First-principles data

Calculations on RuO4 adsorbed on a full inhibitor layer of benzenethiol (bound by PhSH + NH2* → C6H5S* + NH3; 3.4 per nm²), less one molecule per cell, on amorphous Si3N4 with 4.3 NH2 and 4.3 NH per nm² (1.16 nm² cell) with transition-state theory on optB88-vdW//r²SCAN+rVV10 (remark: not checked against measurements; one patch of a glass that a learned potential made; the slab has a lower form; with estimated vibrations) yield a Arrhenius activation energy of molecular desorption (250 °C) of 0.48 eV, a log10 of the rate constant of molecular desorption in s⁻¹ (150 °C) of 9.7, a log10 of the rate constant of molecular desorption in s⁻¹ (250 °C) of 10.8 and a log10 of the rate constant of molecular desorption in s⁻¹ (350 °C) of 11.5.
Calculations on tetrakis(dimethylamido)hafnium adsorbed on a full inhibitor layer of 3-hexyne (bound by hexyne → C6H9* + ½ H2; 3.4 per nm²), less one molecule per cell, on W (110), bare (1.48 nm² surface unit cell) with transition-state theory on optB88-vdW//r²SCAN+rVV10 (remark: not checked against measurements; with estimated vibrations) yield a Arrhenius activation energy of molecular desorption (250 °C) of 0.95 eV, a log10 of the rate constant of molecular desorption in s⁻¹ (150 °C) of 7.8, a log10 of the rate constant of molecular desorption in s⁻¹ (250 °C) of 10.0 and a log10 of the rate constant of molecular desorption in s⁻¹ (350 °C) of 11.4.
With transition-state theory on ωB97M-V//r²SCAN+rVV10, we obtain for trimethylindium adsorbed on a full inhibitor layer of (dimethylamino)trimethylsilane (bound by SiMe3(NMe2) + H* → SiC3H9* + C2H7N; 2.8 per nm²), less one molecule per cell, on amorphous SiO2 surface with an OH density of 4.1 nm⁻² (1.45 nm² surface unit cell) (remark: not checked against measurements; one patch of a glass that a learned potential made; the slab has a lower form; with estimated vibrations) a Arrhenius activation energy of molecular desorption (250 °C) of 0.72 eV, a log10 of the rate constant of molecular desorption in s⁻¹ (150 °C) of 10.6 and a log10 of the rate constant of molecular desorption in s⁻¹ (250 °C) of 12.2.
With transition-state theory on HSE06-D3(BJ)//r²SCAN+rVV10, we obtain for (tert-butyl)phosphine adsorbed on amorphous Al2O3 surface with an OH density of 7.2 nm⁻² (1.11 nm² surface unit cell) (remark: not checked against measurements; one patch of a glass that a learned potential made; the slab has a lower form) a Arrhenius activation energy of molecular desorption (250 °C) of 0.94 eV, a log10 of the rate constant of molecular desorption in s⁻¹ (150 °C) of 5.9, a log10 of the rate constant of molecular desorption in s⁻¹ (250 °C) of 8.1, a log10 of the rate constant of molecular desorption in s⁻¹ (350 °C) of 9.5 and a log10 of the rate constant of molecular desorption in s⁻¹ (450 °C) of 10.6.
With transition-state theory on r²SCAN+rVV10, we obtain for W(CO)6 adsorbed on pristine (100) surface of TiN (1.16 nm² surface unit cell) (remark: not checked against measurements) a Arrhenius activation energy of molecular desorption (250 °C) of 1.66 eV, a log10 of the prefactor of molecular desorption in s⁻¹ (250 °C) of 19.4, a log10 of the rate constant of molecular desorption in s⁻¹ (150 °C) of -0.4, a log10 of the rate constant of molecular desorption in s⁻¹ (250 °C) of 3.4, a log10 of the rate constant of molecular desorption in s⁻¹ (350 °C) of 6.0 and a log10 of the rate constant of molecular desorption in s⁻¹ (450 °C) of 7.8.
With transition-state theory on rev-vdW-DF2//r²SCAN+rVV10, we obtain for (ethylcyclopentadienyl)(pyrrolyl)ruthenium adsorbed on a full inhibitor layer of (dimethylamino)trimethylsilane (bound by SiMe3(NMe2) → SiC5H14N* + ½ H2; 1.9 per nm²), less one molecule per cell, on Ru (0001), bare (1.57 nm² surface unit cell) (remark: not checked against measurements; with estimated vibrations) a Arrhenius activation energy of molecular desorption (250 °C) of 2.03 eV, a log10 of the rate constant of molecular desorption in s⁻¹ (150 °C) of -6.1, a log10 of the rate constant of molecular desorption in s⁻¹ (250 °C) of -1.4 and a log10 of the rate constant of molecular desorption in s⁻¹ (350 °C) of 1.7.
Calculations on tris(dimethylamino)(methyl)silane adsorbed on Mo (110), bare (1.12 nm² surface unit cell) with transition-state theory on rev-vdW-DF2//r²SCAN+rVV10 (remark: this method missed its lab check on desorption) yield a Arrhenius activation energy of molecular desorption (250 °C) of 1.39 eV, a log10 of the rate constant of molecular desorption in s⁻¹ (150 °C) of 5.2, a log10 of the rate constant of molecular desorption in s⁻¹ (250 °C) of 8.3, a log10 of the rate constant of molecular desorption in s⁻¹ (350 °C) of 10.5 and a log10 of the rate constant of molecular desorption in s⁻¹ (450 °C) of 12.0.
Calculations on bis(cyclopentadienyl)ruthenium adsorbed on amorphous HfO2 surface with an OH density of 6.7 nm⁻² (1.19 nm² surface unit cell) with transition-state theory on optB88-vdW//r²SCAN+rVV10 (remark: not checked against measurements; one patch of a glass that a learned potential made) yield a Arrhenius activation energy of molecular desorption (250 °C) of 1.02 eV, a log10 of the rate constant of molecular desorption in s⁻¹ (150 °C) of 4.1, a log10 of the rate constant of molecular desorption in s⁻¹ (250 °C) of 6.5, a log10 of the rate constant of molecular desorption in s⁻¹ (350 °C) of 8.0 and a log10 of the rate constant of molecular desorption in s⁻¹ (450 °C) of 9.1.